{"compound": "orthorhombic Be4SeS3", "space_group": "Amm2", "method": "B1WC", "mixing enthalpy with respect to P42/mnm BeS and P42/mnm BeSe [meV atom⁻¹]": 10.76}